{"formula": "elementary step BHN(C(CH3)(NCH3))(CH3)* → BN(C(CH3)(NCH3))(CH3)* + H* on the (0001) surface of ruthenium", "xc": "r²SCAN+rVV10//rev-vdW-DF2", "remark": "not checked against measurements", "ΔrE for separately adsorbed species [eV]": -0.06}